Simulation summary

hybrid DFT (HSE06) run on tetragonal Ni7HfAs2 in I4/mmm, neutral vacant hafnium site, 50-atom cell, from the pure elements (remark: doubtful: it includes the strain energy of another functional's geometry) finished: formation energy = 3.69 eV
DFT (LDA) run on NiAs-type magnesium selenide, neutral selenium self-interstitial, 36-atom cell, Se-rich (remark: doubtful: it includes the strain energy of another functional's geometry) finished: formation energy = 1.73 eV
hybrid DFT (HSE06) run on tetragonal AlPtLaSi2 in I4mm, neutral aluminum-on-lanthanum antisite, 45-atom cell, from the pure elements (remark: doubtful: it includes the strain energy of another functional's geometry) finished: formation energy = 4.76 eV
DFT (r2SCAN) run on orthorhombic CuPd14Pt in Amm2, neutral platinum-on-palladium antisite (site 3 of 7), 48-atom cell, from the pure elements finished: formation energy = -0.08 eV
DFT (PBEsol) run on tetragonal GaHg2CuTe4 in I-4, neutral copper self-interstitial, 32-atom cell, from the pure elements (remark: doubtful) finished: formation energy = 1.05 eV
hybrid DFT (HSE06) run on rhombohedral ZnLaSbO in R-3m, neutral vacant oxygen site, 32-atom cell, from the pure elements (remark: doubtful: it includes the strain energy of another functional's geometry) finished: formation energy = 6.10 eV
r²SCAN+D3(BJ) run on In3GaSe2S2 in P3m1, neutral Ga-on-Se antisite (site 2 of 4), 48-atom cell, from the pure elements finished: formation energy = 3.25 eV
DFT (r2SCAN) run on tetragonal ZnCaSi2N4 in I-4, neutral vacant silicon site (site 1 of 2), 40-atom cell, from the pure elements finished: formation energy = 9.85 eV
DFT (r2SCAN) run on rhombohedral Sn2Mg in R32, neutral vacant tin site (next to 4 Mg and 8 Sn), 24-atom cell, Sn-rich (remark: doubtful: it includes the strain energy of another functional's geometry) finished: formation energy = -0.02 eV
PET-OMat-S+D3(BJ) (machine-learned potential) run on monoclinic MgNa4Si2Se6 in C2, neutral interstitial copper, 26-atom cell, from the pure elements finished: formation energy = 1.46 eV
hybrid DFT (HSE06) run on orthorhombic Pt3B in P2221, neutral interstitial hydrogen, 32-atom cell, Pt-rich (remark: doubtful: it includes the strain energy of another functional's geometry) finished: formation energy = 0.12 eV
BEEF-vdW run on tetragonal Ga5ZnY in P4/mmm, neutral yttrium self-interstitial, 28-atom cell, from the pure elements (remark: doubtful: it includes the strain energy of another functional's geometry) finished: formation energy = -1.94 eV
DFT (LDA) run on triclinic Y6As2PTe3 in P-1, neutral phosphorus-on-arsenic antisite, 36-atom cell, from the pure elements (remark: doubtful: it includes the strain energy of another functional's geometry) finished: formation energy = -0.13 eV
r²SCAN+SOC run on rhombohedral TiZrHf3N5 in R3m, neutral vacant nitrogen site (site 2 of 5), 40-atom cell, from the pure elements (remark: doubtful: it includes the strain energy of another functional's geometry) finished: formation energy = 3.53 eV
vdW-DF-cx run on tetragonal Al2CuRh3 in P4/mmm, neutral vacant copper site, 24-atom cell, from the pure elements (remark: doubtful: it includes the strain energy of another functional's geometry) finished: formation energy = 1.75 eV
DFT (PBEsol) run on tetragonal BiMoTi2 in P4/mmm, neutral molybdenum-on-titanium antisite, 32-atom cell, from the pure elements finished: formation energy = 1.28 eV